Calculated properties

With r2SCAN meta-GGA, we obtain for a Zn atom (bonded to 4 O; 2.06 Å from the defect) at an O vacancy (charge 0; the missing O was bonded to 1 Ga and 2 Zn; nearest metals Ga at 1.6 Å, Zn at 1.7 Å, Zn at 2.1 Å, Zn at 2.9 Å and Ga at 3.0 Å) in low-density a-InGaZnO4 model with ρ = 5.24 g·cm⁻³ (remark: such values missed their lab check; a learned potential made the glass; includes a lasting rearrangement of the glass) a quadrupole coupling C_Q of ⁶⁷Zn of -20.6 MHz and a field-gradient asymmetry η of 0.56.